Formula	Case	Theory	Remark	Adsorption energy (negative if bound) [eV]
BH3 adsorbed on Mo(110) precovered with 1.7 (CH3)3CN per nm²	1.75 nm² cell	RPBE//rev-vdW-DF2	the same calculation in rev-vdW-DF2 missed its lab check on clean surfaces	-2.46